According to r2SCAN+rVV10, Rb2MnSc2Te6 (space group C2/m) has a formation energy of -1.13 eV/atom.